Simulation summary

* Ni [Fm-3m], (111) surface, 5.9 Å film: LDA magnetic moment 0.63 μB per atom
* chalcopyrite lithium indium telluride, neutral hydrogen interstitial defect, relative to the pure elements, supercell of 32 atoms: MACE-MPA-0 (machine-learned potential) energy of formation 0.83 eV
* Li4NH (lithium nitride hydride), thin (001)-oriented layer, around 10 angstroms thick, outermost lithium swapped out for silver: PBEsol out-of-plane distance between the outermost atoms 10.47 angstrom, nearest-neighbour separation between a substitutional atom and the host film 1.751 angstrom
* rhombohedral Y2ScGaN4 (11-20) surface [#160], 8.2 Å slab: r2SCAN conduction band minimum below the vacuum level 2.14 eV
* orthorhombic Ru2Ni3Si10 [#71]: r2SCAN mass density 5.340 g/cc, average nearest-neighbour interatomic distance 2.336 angstrom, cell length a 3.797 angstrom, b 5.570 angstrom, lattice constant c 19.38 angstrom, average distance d_avg from Ru to the 8 nearest atoms 2.426 angstrom
* hexagonal Hf2S (dihafnium sulfide) [#194], (10-10) surface, 5.9 Å slab: PBEsol electronic DOS in a window of about ±0.2 eV centered on the Fermi energy 1.219 states/eV per atom
* SnSiO4 [P-421m], (100) surface, 9.1 Å film: PBE0@PBE computed E_gap 4.60 eV
* trigonal BaAlSiH [#156], tin atom occupying an aluminum lattice site, (0001) biaxial strain ε_∥ = +0.5% (ordered-cell indexing), 1 of 9 sublattice sites: LAK computed largest E_g near the Fermi energy 0.963 eV, computed energy gap between occupied and unoccupied states 0.000 eV